DFT results

formula; symmetry; case; theory; remark; effective mass of electrons [mₑ]
orthorhombic InAlPAs; Pmm2; -; PBEsol; -; 0.10
rhombohedral silver(I) metaphosphate; R-3; same cell size and shape as AgVO3; revTPSS; doubtful: the gap is so narrow that the bands may be inverted; 0.22
LiAgC2; P-6m2; -3% biaxial strain in the (0001) plane; MN15-L; -; 0.33
monoclinic Na2NiPbO4; P2/m; -; HSE06; -; 0.36
tetragonal MgHgGe2P4; I-4; ε = +2.4% along [001], all other strain components zero; WC; -; 0.09
tetragonal Ba2TiO3F2; P4/nmm; -; r²SCAN; -; 0.92
rhombohedral Rb2InBiCl6; R3; -; PBEsol; -; 0.59
monoclinic AsS3F; Pc; same cell size and shape as PS3F; GLLB-SC; -; 1.21